Computed values

At the r2SCAN+D3(BJ) level, SnHfS2Se2 [No. 156] (uniaxially strained by -1.5% along [11-20]) shows a volume of 24.2 Å³ per atom.
At the GGA-PBEsol level, α-quartz SiO2 [P3221] shows a shear modulus (Hill average) of 39.30 GPa, a Young's modulus (Hill average) of 83.28 GPa, an elastic constant C11 of 75.28 GPa, an elastic constant C12 of 4.64 GPa and an elastic constant C13 of 8.19 GPa. Experiment gives it a shear modulus of 45 GPa (quartz), a Young's modulus of 76 GPa (quartz, single crystal, whisker, tensile along whisker axis), a C11 of 87 GPa (quartz, single crystal, at 273 or 293 K), a C12 of 6.98 GPa (α-quartz, 298 K, constant electric field) and a C13 of 11.91 GPa (alpha quartz, single crystal).
According to PBEsol+D3, MgCd2Zn3O6 [C222] (+1% biaxial strain in the (010) plane, other dimensions held) has a hole mass (harmonic mean over directions) of 0.351 m_e.
At the r²SCAN level, AlCu [Pmmn] (+3.6% biaxial strain in the (010) plane, other dimensions held) shows a lowest optical phonon at the zone centre (negative if imaginary) of 113.4 cm⁻¹.